Task: estimate the GGA-PBEsol result for Ga₄AlP₃As₂ [R3m] (-3% equibiaxial strain in (101̄0)).
Answer: energy relative to the unstrained cell 20.47 meV/atom and mean in-plane stress, positive in tension -5.320 GPa

Task: estimate the LDA result for HfSe₂ [R3̄m] (+3% equibiaxial strain in (0001)).
Answer: energy relative to the unstrained cell 17.54 meV/atom and mean in-plane stress, positive in tension 3.752 GPa

Task: estimate the PET-MAD-S 1.6 (machine-learned potential) result for GaAl₃N₄ [P4̄3m] (+1.5% equibiaxial strain in (001)).
Answer: energy relative to the unstrained cell 4.393 meV/atom and mean in-plane stress, positive in tension 4.233 GPa

Q: What does r²SCAN give for La₆MoO₁₂ [R3̄] ((101̄0) biaxial strain, ε_∥ = +1.5%, ε_⊥ = 0)?
A: The energy relative to the unstrained cell is 6.296 meV/atom and the mean in-plane stress, positive in tension is 4.040 GPa.

Task: estimate the revTPSS result for RbKCaH₄ [I4mm] (+1.8% shear deformation between [001] and [100]).
Answer: energy relative to the unstrained cell 0.209 meV/atom and shear stress 0.195 GPa

Q: What does PET-MAD-S 1.6 (machine-learned potential) give for Ca₃S₂Se [P3̄m1] (-1.2% equibiaxial strain in (101̄0))?
A: The energy relative to the unstrained cell is 2.502 meV/atom and the mean in-plane stress, positive in tension is -1.418 GPa.

Q: What does r²SCAN give for In₄Ga₂As₃Sb₃ [P3m1] (uniaxial strain ∥ [11̄00]: +0.5%)?
A: The energy relative to the unstrained cell is 0.165 meV/atom and the uniaxial stress, positive in tension is 0.351 GPa.

Task: estimate the r2SCAN+D3(BJ)-ATM result for Ruddlesden–Popper Sr3Ti2O7 [I4/mmm] (+0.8% biaxial strain in the (001) plane).
Answer: energy relative to the unstrained cell 1.600 meV/atom and mean in-plane stress, positive in tension 2.458 GPa

Task: estimate the LDA result for Si₇Ge₉ [P3m1] (uniaxial strain ∥ [0001]: +0.8%).
Answer: energy relative to the unstrained cell 0.791 meV/atom and uniaxial stress, positive in tension 1.522 GPa

Q: What does r²SCAN give for LiO [C2/m] (uniaxial strain ∥ [010]: -3.6%)?
A: The energy relative to the unstrained cell is 4.098 meV/atom and the uniaxial stress, positive in tension is -3.350 GPa.

Task: estimate the GGA-PBEsol result for Mg₂SSe [R3̄m] (-0.5% equibiaxial strain in (0001)).
Answer: energy relative to the unstrained cell 0.472 meV/atom and mean in-plane stress, positive in tension -0.778 GPa

Q: What does GGA-PBEsol give for Mg₂Cd₂SSe₃ [P3m1] (+2% equibiaxial strain in (112̄0))?
A: The energy relative to the unstrained cell is 4.664 meV/atom and the mean in-plane stress, positive in tension is 1.452 GPa.

Task: estimate the r²SCAN result for In₂S₃ [Imm2] (uniaxial strain ∥ [100]: +1%).
Answer: energy relative to the unstrained cell 0.495 meV/atom and uniaxial stress, positive in tension 0.619 GPa

Task: estimate the r²SCAN result for Zn₆S₃Se₂Te [P3m1] ((0001) biaxial strain, ε_∥ = +1.5%, ε_⊥ = 0).
Answer: energy relative to the unstrained cell 4.738 meV/atom and mean in-plane stress, positive in tension 2.215 GPa

Task: estimate the PET-MAD-S 1.6 (machine-learned potential) result for MgSe [P42/mnm] (+1.12% shear strain between [001] and [110]).
Answer: energy relative to the unstrained cell 0.174 meV/atom and shear stress 0.169 GPa

Q: What does PBEsol+D3 give for Ba₂GeO₄ [I4/mmm] (uniaxial strain ∥ [001]: +2%)?
A: The energy relative to the unstrained cell is 2.775 meV/atom and the uniaxial stress, positive in tension is 2.931 GPa.

Q: What does r2SCAN+rVV10 give for Ti₂NbV₂Fe [C2/m] ((100) biaxial strain, ε_∥ = -4.5%, ε_⊥ = 0)?
A: The energy relative to the unstrained cell is 83.86 meV/atom and the mean in-plane stress, positive in tension is -22.09 GPa.

Q: What does r2SCAN+D4 give for Zn2GaAl3O8 [R-3m] (+1.2% biaxial strain in the (0001) plane)?
A: The energy relative to the unstrained cell is 3.685 meV/atom and the mean in-plane stress, positive in tension is 5.063 GPa.

Task: estimate the MS2 result for InAl₂BN₄ [P4̄2m] (+1% equibiaxial strain in (001)).
Answer: energy relative to the unstrained cell 2.013 meV/atom and mean in-plane stress, positive in tension 3.254 GPa

Task: estimate the GGA-PBEsol result for BaMgAg₂V₂O₈ [P3̄] (uniaxial strain ∥ [11̄00]: +1.5%).
Answer: energy relative to the unstrained cell 0.883 meV/atom and uniaxial stress, positive in tension 1.421 GPa

Task: estimate the r2SCAN+D4 result for rock-salt GaN [Fm-3m] (+3% biaxial strain in the (110) plane).
Answer: energy relative to the unstrained cell 28.37 meV/atom and mean in-plane stress, positive in tension 15.54 GPa

Task: estimate the r²SCAN result for Li₂ScTlS₂Se₂ [P1] (uniaxial strain ∥ [010]: -2.25%, transverse dimensions constant).
Answer: energy relative to the unstrained cell 1.710 meV/atom and uniaxial stress, positive in tension -0.982 GPa

Q: What does GGA-PBEsol give for delafossite AgInO₂ (+0.8% equibiaxial strain in (112̄0))?
A: The energy relative to the unstrained cell is 1.322 meV/atom and the mean in-plane stress, positive in tension is 2.018 GPa.

Q: What does r²SCAN give for KNa₄CuO₂Se [P4/mmm] (uniaxial strain ∥ [001]: -3%)?
A: The energy relative to the unstrained cell is 5.760 meV/atom and the uniaxial stress, positive in tension is -3.128 GPa.